Crystal & Case & Method & Remark & Result \\
\hline
H_i near the Si3N4/GaN interfaces (polar faces of GaN) & N-face GaN(000-1)/a-Si3N4 interface 2, 0.9 Å inside the Si3N4, first shell of 1 N for defect charge +1 and 1 Si for -1 & HSE06 & one site in one model; this method missed its lab check & trap energy E_T − E_V for the +1/-1 transition, with respect to the GaN valence band 3.11 eV; conduction band minimum of GaN minus the (+1/-1) charge transition level 0.11 eV; (+1/-1) charge transition level above the VBM of amorphous Si3N4 2.79 eV; trap depth below the conduction band of amorphous Si3N4, +1/-1 transition 1.65 eV \\
N vacancy near the SiO2/GaN interface, polar faces of GaN & 5.9 Å into the GaN from interface 2 (N-face (000-1) GaN against SiO2), site bonded to 4 Ga & HSE06 & one site in one model; this method missed its lab check & trap energy E_T − E_V for the +1/0 transition, with respect to the GaN valence band 3.03 eV; conduction band minimum of GaN minus the (+1/0) charge transition level 0.18 eV; (+1/0) charge transition level above the VBM of amorphous SiO2 4.11 eV; trap depth below the conduction band of amorphous SiO2, +1/0 transition 3.36 eV; trap energy E_T − E_V for the 0/-1 transition, with respect to the GaN valence band 3.11 eV; conduction band minimum of GaN minus the (0/-1) charge transition level 0.11 eV \\